compound & system & functional & remark & stable charge across the gap of Si [e] \\
\hline
a Si dangling bond (backed by three Si) with added H near the interface of nitrided SiO2 on Si(001) & 1.4 Å into the Si from interface 1 & HISS & one site in one model; shallow levels aren't counted; a lower structure may be missing & 0.00 \\